Simulation summary

YNbO4 (P2/c)
functional: DFT-HSE06
magnetization M: 0.00 μ_B/atom